{"compound": "otherwise H-covered Si(110)", "system": "band of the Si-C stretch of CH3 bonded to Si (mixed with the wag of SiH2 bonded to C and Si; one mode per cell) at the reacting site before the step SiH2CH3* → SiH* + CH4(g) (at two bonded surface atoms (Si-SiH2CH3 and Si-H)), 1.3 nm² cell", "method": "DFT-PBEsol", "harmonic wavenumber [cm-1]": 688}